DFT results

| Formula | Case | Theory | Remark | Result |
|---|---|---|---|---|
| antipolar Pbca-ZrO2 with 3.12% O-site vacancies that are not charge-compensated | epitaxially matched to polar-phase (111) at +2% in-plane biaxial strain, oriented to minimize its own energy, Zr32O62 cell | HSE06 on r²SCAN+rVV10 geometries | not checked against measurements | energy relative to the polar orthorhombic Pca2_1 film 4.2 meV per formula unit |
| GaN capped with SiO2 on its polar surfaces | O atom (bonded to 2 Si at 1.60 to 1.62 Å with an angle of 153°; 3.3 Å from the defect's centre; 3.0 Å into the amorphous SiO2 from the interface at the Ga face (0001) of GaN) at a Ga dangling bond (backed by three N) with added F (charge 0; at the interface at the Ga face (0001) of GaN) in a stack | HSE06 ΔSCF | atoms' shifts narrowly missed their lab check; one small model of the interface | change in the same atom's O 1s binding energy on introducing the defect -0.22 eV |